Task: estimate the rev-vdW-DF2 result for RhCl₂ adsorbed on Rh(211) already carrying 3.7 P adatoms per square nanometre (cell cross-section 1.07 nm^2).
Answer: total net Bader charge summed over the adsorbate atoms -0.53 e, ΔWF on adsorption 0.04 eV and highest unscaled harmonic adsorbate frequency ω_max 240 cm^-1

Task: estimate the r2SCAN+rVV10 result for O₃/Re(0001), clean surface (non-dissociative adsorption, θ = 0.95 nm⁻²) (remark: at best metastable, as a reacted form is lower in r2SCAN+rVV10).
Answer: q_ads (Bader, net) -1.00 e and adsorbate-induced work-function shift, Δφ 0.22 eV

Task: estimate the r2SCAN+rVV10 result for adsorbed PH₃ on rutile GeO₂(110) after fluorination to 5.6 terminal plus 5.6 bridging F per nm² (non-dissociative adsorption, θ = 0.93 nm⁻²).
Answer: q_ads (Bader, net) 0.09 e and ΔE_vac on adsorption -0.42 eV

Task: estimate the rev-vdW-DF2 result for atomic H adsorbed on Si-terminated NiSi2(111) precovered with 1.7 PF3 per nm² (1.15 nm² cell) (remark: an adsorbed state may be short-lived).
Answer: total net Bader charge summed over the adsorbate atoms -0.61 e, ΔWF on adsorption 0.03 eV and highest unscaled harmonic adsorbate frequency ω_max 2013 cm^-1

Task: estimate the rev-vdW-DF2 result for ZnCl adsorbed on Ru(0001) already carrying 15.7 Zn adatoms per square nanometre (cell cross-section 1.02 nm^2).
Answer: total net Bader charge summed over the adsorbate atoms -0.11 e, ΔWF on adsorption 0.86 eV and highest unscaled harmonic adsorbate frequency ω_max 396 cm^-1

Q: What does rev-vdW-DF2 give for NH₃_ad on the iridium (211) facet already bearing Cp ligands at a surface density of 1.6 nm⁻² (cell cross-section 1.82 nm^2)?
A: The total net Bader charge summed over the adsorbate atoms is 0.19 e, the ΔWF on adsorption is -0.36 eV and the highest unscaled harmonic adsorbate frequency ω_max is 3445 cm^-1.

Task: estimate the rev-vdW-DF2 result for adsorbed CH₃ on Mo(110) with preadsorbed N(CH₃)₂ at 4.5 per nm² (cell cross-section 1.12 nm^2) (remark: the layer rearranges into a higher form than its reference, and a lower one may exist).
Answer: total net Bader charge summed over the adsorbate atoms -0.53 e, ΔWF on adsorption -0.04 eV and highest unscaled harmonic adsorbate frequency ω_max 2969 cm^-1

Q: What does rev-vdW-DF2 give for atomic H on PtSi(011), Si termination, axis convention b < a < c, precovered by 5.1 F per nm² (cell cross-section 1.58 nm^2)?
A: The total net Bader charge summed over the adsorbate atoms is -0.04 e, the ΔWF on adsorption is -0.01 eV and the highest unscaled harmonic adsorbate frequency ω_max is 1980 cm^-1.

Q: What does rev-vdW-DF2 give for SiH3CH3 adsorbed on Ru/Si-terminated CsCl-type RuSi(110) precovered with 2.1 tmm per nm² (0.97 nm² cell, tmm: trimethylenemethane) (remark: it may split as it lands)?
A: The total net Bader charge summed over the adsorbate atoms is 0.06 e, the ΔWF on adsorption is -0.29 eV and the highest unscaled harmonic adsorbate frequency ω_max is 3067 cm^-1.

Task: estimate the r2SCAN+rVV10 result for PH₃ on clean TaC(100) (non-dissociative adsorption, θ = 0.78 nm⁻²).
Answer: q_ads (Bader, net) 0.02 e and adsorbate-induced work-function shift, Δφ -0.41 eV

Q: What does r2SCAN+rVV10 give for Pt(MeCp)Me3 adsorbed on fluorinated rutile TiO2(110), with 5.2 terminal F and 5.2 bridging F per nm² (non-dissociative adsorption, θ = 0.87 nm⁻²) (remark: the gap nearly closes, so it's sensitive to the cell and method; the surface is metastable, as it has a lower form)?
A: The q_ads (Bader, net) is 0.51 e, the ΔE_vac on adsorption is -1.63 eV and the adsorbate magnetic moment, Hirshfeld spin analysis, magnitude is 0.47 μB.

Q: What does r2SCAN+rVV10 give for CF₂ adsorption on TiN(111) carrying a complete F overlayer in the positions of the next N plane (non-dissociative adsorption, θ = 1.08 nm⁻²) (remark: an idealized termination; a bond of the surface opens)?
A: The q_ads (Bader, net) is -0.27 e and the adsorbate-induced work-function shift, Δφ is 0.19 eV.

Task: estimate the r2SCAN+rVV10 result for Ti(NMe2)4 adsorbed on Ge(100)-(2×1), with one H on each dimer atom (coverage 0.78 per nm², intact).
Answer: q_ads (Bader, net) 0.00 e and ΔE_vac on adsorption -0.27 eV

Task: estimate the r2SCAN+rVV10 result for SiMe2(NMe2)2 adsorbed on bare monoclinic HfO2(001) (coverage 0.95 per nm², intact) (remark: the surface is metastable, as it has a lower form; a bond of the surface opens).
Answer: q_ads (Bader, net) 0.09 e and ΔE_vac on adsorption -1.15 eV

Task: estimate the rev-vdW-DF2 result for an atom of hydrogen bound to the silicon-terminated (101̄2) face of TaSi₂ already covered with 3.9 N(CH₃)₂ units per square nanometer (cell cross-section 1.53 nm^2) (remark: the surface itself rearranges).
Answer: total net Bader charge summed over the adsorbate atoms -0.51 e, ΔWF on adsorption -0.05 eV and highest unscaled harmonic adsorbate frequency ω_max 1293 cm^-1

Q: What does rev-vdW-DF2 give for SiHCl₃ adsorbed on Si-terminated IrSi(011) (b < a < c) precovered with 7.6 Cl nm⁻² (cell cross-section 1.57 nm^2)?
A: The total net Bader charge summed over the adsorbate atoms is 0.01 e, the ΔWF on adsorption is 0.15 eV and the highest unscaled harmonic adsorbate frequency ω_max is 2254 cm^-1.

Q: What does r2SCAN+rVV10 give for CO on GaN(0001) with Cl:top-Ga = 3:4 (non-dissociative adsorption, θ = 0.95 nm⁻²) (remark: distant slab atoms move, so it may depend on the cell's size; the slab has an unscreened polarization field)?
A: The q_ads (Bader, net) is 0.02 e and the ΔE_vac on adsorption is 0.10 eV.

Q: What does rev-vdW-DF2 give for CuI on the C₂H₅-modified CuAl₂(001) slab (θ phase, aluminum termination, initial C₂H₅ surface density 6.2 per nm²) (cell cross-section 1.46 nm^2) (remark: the surface itself rearranges; the layer rearranges into a higher form than its reference, and a lower one may exist; the layer has a lower arrangement that the search missed)?
A: The total net Bader charge summed over the adsorbate atoms is -0.76 e, the ΔWF on adsorption is 0.41 eV and the highest unscaled harmonic adsorbate frequency ω_max is 257 cm^-1.

Q: What does rev-vdW-DF2 give for CH₃N(CH₂)CH₃ on Al-terminated ZrAl₃(110) with the ZrAl₃-type (D0₂₃) structure?
A: The total net Bader charge summed over the adsorbate atoms is -0.83 e, the ΔΦ (after minus before adsorption) at one adsorbate per 1.47 nm² is -0.57 eV and the highest unscaled harmonic adsorbate frequency ω_max is 3027 cm^-1.

Task: estimate the r2SCAN+rVV10 result for adsorbed WCl₅ on rutile SnO₂(110) after fluorination to 4.7 terminal plus 4.7 bridging F per nm² (non-dissociative adsorption, θ = 0.78 nm⁻²) (remark: a self-trapped state could be lower; the gap nearly closes, so it's sensitive to the cell and method).
Answer: q_ads (Bader, net) 0.76 e, ΔE_vac on adsorption -2.17 eV and adsorbate magnetic moment, Hirshfeld spin analysis, magnitude 0.08 μB

Q: What does r2SCAN+rVV10 give for SiH₃(NiPr₂) on the fluorinated (111) surface of bixbyite Y₂O₃ carrying 3.1 bridging F atoms per nm² (non-dissociative adsorption, θ = 0.52 nm⁻²)?
A: The q_ads (Bader, net) is 0.03 e and the ΔE_vac on adsorption is 0.01 eV.

Q: What does rev-vdW-DF2 give for Al(CH3)3 adsorbed on Al/Rh-terminated RhAl(110) precovered with 5.9 Cl per nm² (1.01 nm² cell) (remark: the layer rearranges into a higher form than its reference, and a lower one may exist)?
A: The total net Bader charge summed over the adsorbate atoms is 0.28 e, the ΔWF on adsorption is -0.47 eV and the highest unscaled harmonic adsorbate frequency ω_max is 3039 cm^-1.

Q: What does rev-vdW-DF2 give for the CH adsorbate on a tetragonal WSi₂(112) slab with Si termination and a pre-existing Cl adlayer of 4.8 atoms nm⁻² (cell cross-section 1.24 nm^2)?
A: The total net Bader charge summed over the adsorbate atoms is -1.68 e, the ΔWF on adsorption is -0.02 eV and the highest unscaled harmonic adsorbate frequency ω_max is 3013 cm^-1.

Task: estimate the rev-vdW-DF2 result for I* on Co/Si-terminated CoSi(100) with 3.4 CH₂CHCH₂* per nm² (cell cross-section 1.17 nm^2).
Answer: total net Bader charge summed over the adsorbate atoms -0.38 e, ΔWF on adsorption 0.45 eV and highest unscaled harmonic adsorbate frequency ω_max 112 cm^-1